Computed values

amorphous InGaZnO4 cooled from the melt at 3 K/ps, Ga atom (bonded to 4 O; 2.28 Å from the defect) at interstitial H (charge -1; as a hydroxyl; nearest metals Ga at 2.3 Å, Ga at 2.5 Å, In at 2.7 Å, In at 2.9 Å and Ga at 2.9 Å) by r2SCAN (remark: not checked against measurements; a learned potential made the glass; it may ionize in a larger cell; metals trap two of the electrons, and in HSE06 such forms are almost never as stable as charge +1; includes a lasting rearrangement of the glass; without the cell's charged background, about 0.2 eV higher per unit of positive charge; with the core hole its sign may differ) => initial-state Ga 1s binding-energy shift (relative to its element's mean in the defect-free film) 0.32 eV, initial-state Ga 1s binding-energy shift (relative to the same atom without the defect) -0.32 eV